{"compound": "oxygen vacancy with an added fluorine atom near the interface of orthorhombic Hf₀.₅Zr₀.₅O₂(100) deposited on amorphous SiO₂", "system": "located 1.8 Å inside the orthorhombic Hf₀.₅Zr₀.₅O₂ layer from interface 1", "method": "HSE06 hybrid DFT", "remark": "one site in one model; this method missed its lab check", "91Zr isotropic hyperfine interaction at the main spin-bearing atom, charge state 0 [MHz]": 60.8}